Computed values

DFT (r2SCAN) run on InGaZnO₄ in the amorphous phase, O atom (neighbours Ga at 1.85 Å (which has 5 O), In at 2.08 Å (4 O), In at 2.10 Å (6 O); 3.79 Å from the defect) at an O vacancy (charge 0; the missing O was bonded to 3 In and 1 Ga; nearest metals In at 1.9 Å, In at 2.0 Å, In at 2.5 Å, Ga at 2.5 Å and Ga at 2.9 Å) (remark: not checked against measurements; a learned potential made the glass; with the core hole its sign may differ) finished: initial-state O 1s binding-energy shift (relative to its element's mean in the defect-free film) = -0.11 eV, initial-state O 1s binding-energy shift (relative to the same atom without the defect) = -0.61 eV
transition-state theory on rev-vdW-DF2//r2SCAN+rVV10 run on Nb(110) with 3.3×10¹⁴ F/cm² on its terrace, etch step *NbF3 + *F → NbF4(g) (the Nb is an adatom, and takes F from the terrace), in-plane supercell area: 1.23 nm2 (remark: not checked against measurements; a higher saddle may lie on the way; the initial surface has a lower form; the products lie above the transition state) finished: log10 of the rate constant of crossing the barrier in s⁻¹ (25 °C) = 6.5, log10 of the rate constant of crossing the barrier in s⁻¹ (250 °C) = 9.6, log10 of the rate constant of crossing the barrier in s⁻¹ (600 °C) = 11.2
r2SCAN+rVV10 run on AbA/CaC/AbA-stacked 3-layer H-MoTe₂, stacking notation starts at the bottom, capitals mark anions finished: lattice constant (fixed at the lone layer's) = 3.536 Å
harmonic transition-state theory on rev-vdW-DF2 run on reaction CH3C* → CH3* + C* on Sc/Si-terminated ScSi(010) (axes c < a < b) (remark: this method missed its lab check on barriers) finished: log10 of the forward rate constant in s⁻¹ (200 °C) = -1.6, log10 of the forward rate constant in s⁻¹ (300 °C) = 1.0, log10 of the forward rate constant in s⁻¹ (400 °C) = 2.9
DFT (LDA) run on polar orthorhombic (Pca21) ZrO2 with Y on 3.12% of the cation sites and V on 3.12% of the cation sites, stress-free, one quasi-random Zr30YVO64 cell, single domain, axis 1 the long one and 3 along the polarization as counted from fluorite (remark: not checked against measurements) finished: piezoelectric constant d33 = -3.4 pm/V, piezoelectric constant d31 = -2.9 pm/V, piezoelectric constant d32 = -3.3 pm/V, piezoelectric constant d15 = -2.8 pm/V, piezoelectric constant d24 = 9.7 pm/V, piezoelectric constant d33,f of a clamped film (along c) = -5.39 pm/V
DFT (r2SCAN) run on interstitial H in amorphous In-Ga-Zn oxide (In:Ga:Zn = 2:1:2), charge -1, as a hydroxyl whose O is bonded to In at 2.22 Å, In at 2.25 Å, Zn at 2.26 Å, with the next O 1.68 Å from H (remark: a learned potential made the glass; this method's wavenumbers just missed their lab check) finished: harmonic O-H stretch wavenumber = 3104 cm-1, O-H bond length = 0.995 Å, Bader charge of H = 0.60 e
DFT (r2SCAN) run on amorphous In-Ga-Zn oxide (In:Ga:Zn = 10:1:1), O atom (bonded to 4 In; 2.93 Å from the defect) at interstitial H (charge -1; as a hydroxyl; nearest metals Zn at 2.3 Å, Ga at 2.4 Å, In at 2.6 Å, In at 2.6 Å and In at 2.9 Å) (remark: not checked against measurements; a learned potential made the glass; it may ionize in a larger cell; metals trap two of the electrons, and in HSE06 such forms are almost never as stable as charge +1; includes a lasting rearrangement of the glass; without the cell's charged background, about 0.2 eV higher per unit of positive charge; with the core hole its sign may differ) finished: initial-state O 1s binding-energy shift (relative to its element's mean in the defect-free film) = -0.04 eV, initial-state O 1s binding-energy shift (relative to the same atom without the defect) = 0.12 eV
RPBE//rev-vdW-DF2 run on rhodium silicide (Rh₂Si) [Pnma], (111) face, outer planes as cut: Si/Si/Rh/Rh at depths of 0.0/0.2/0.3/0.5 Å, axes: 5.5 × 3.9 × 7.4 Å (remark: not checked against measurements) finished: surface energy (at mid-range chemical potentials) = 1.9 J/m²
DD-r2SCAN run on monoclinic hafnium oxide [P2₁/c], As(O) center, 3-fold Hf-coordinated O site, mean distance 2.08 Å, total magnetic moment 0 μB for q = +1 and 1 μB for q = 0 (remark: it has rearranged away from the named sites; one charge is never the lowest (negative U)) finished: mass-weighted displacement ΔQ between the charge states (+1/0) = 5.35 amu^½ Å, largest displacement of an atom between the charge states (+1/0) = 0.49 Å
r2SCAN+rVV10 run on amorphous WO₃ with 4.1 OH/nm² (model of the native oxide on W), reaction O-H* + Ru(C6H6)(chd) → O-Ru(chd)(C6H6·H)* (Ru(C6H6)(chd) = (benzene)(1,3-cyclohexadiene)ruthenium), 1.46 nm² periodic slab model (remark: this method missed its lab check on barriers; a lower path may exist; one patch of a glass that a learned potential made) finished: activation barrier (from the adsorbed state) = 1.09 eV, transition-state energy (relative to the separated reactants) = 0.10 eV
r2SCAN+rVV10//rev-vdW-DF2 run on the reaction 3 NiSi(s) + Ni(PF3)4(g) → 2/3 Ni5P4(s) + 2/3 NiP2(s) + 3 SiF4(g) (remark: this method missed its lab check, putting depositions too far uphill) finished: electronic reaction energy = -9.40 eV, reaction free energy with each gas at 1 bar (200 °C) = -10.64 eV, reaction free energy with each gas at 1 bar (300 °C) = -10.87 eV, reaction free energy with each gas at 1 bar (400 °C) = -11.10 eV
rev-vdW-DF2 run on NO* on Si-terminated TaSi₂(101̄2) (remark: this method missed its lab check on binding energies; the surface itself rearranges) finished: harmonic free energy of adsorption at 10 Pa (200 °C) = -1.68 eV, harmonic free energy of adsorption at 10 Pa (300 °C) = -1.42 eV, harmonic free energy of adsorption at 10 Pa (400 °C) = -1.16 eV